Compound & Case & Theory & Remark & Core-level Al 2p3/2 binding-energy shift (relative to the substrate's own line) [eV] \\
\hline
clean (10-10)-oriented AlN surface & surface Al atom (bonded to 3 N, and to F of the adsorbate; 0.1 Å below the adsorbate-free surface's top heavy atom) beside intact adsorbed octafluorocyclobutane, adsorbed at an areal density of 1.08/nm² & HSE06 ΔSCF on r2SCAN+rVV10 geometries & its lab check passed, but had no case like this & 0.97 \\